DFT results

a-SiO$_{2}$ with an OH site density of 4.1 sites/nm², reaction O-H* + HfCp2Cl2 → O-Hf(C5H5)Cl2* + CpH (HfCp2Cl2 = dichlorobis(cyclopentadienyl)hafnium) at a full inhibitor layer of (dimethylamino)trimethylsilane (bound by SiMe3(NMe2) + H* → SiC3H9* + C2H7N; 2.8 per nm²), less one molecule per cell,, supercell area 1.45 nm², p$_{gas}$ = 10 Pa by transition-state theory on rev-vdW-DF2//r2SCAN+rVV10 (remark: not checked against measurements; one patch of a glass that a learned potential made; the slab has a lower form; with estimated vibrations) -> log10 of the rate constant of the reaction from the adsorbed state in s⁻¹ (250 °C) -8.6